Computed values

Task: estimate the ωB97M-V//r²SCAN+rVV10 result for MoO₂Cl₂ adsorbed on silicon (100)-(2×1) with one NH₂ and one H on every dimer, the NH₂ groups lined up on the same side of the row (coverage 0.85 per nm², reacted: split into MoOCl2 (on N) and O (on Si), 1 Mo-O bond opened) (remark: not checked against measurements; other products may be lower).
Answer: E_ads for reactive adsorption from the gas phase (negative if exothermic) -3.38 eV

Task: estimate the RPBE-D3//r²SCAN+rVV10 result for ClF₃/a-SiO₂ (dried surface, strained exposed Si, 1.4 free OH nm⁻²) (coverage 0.69 per nm², reacted: split into OFCl (with O from the surface, unbound) and 2 × F (on Si), 2 Cl-F bonds opened) (remark: the same calculation in r2SCAN+rVV10 missed its lab check; one small patch, and a learned potential made the glass; the surface is metastable, as it has a lower form; other products may be lower).
Answer: E_ads for reactive adsorption from the gas phase (negative if exothermic) -4.35 eV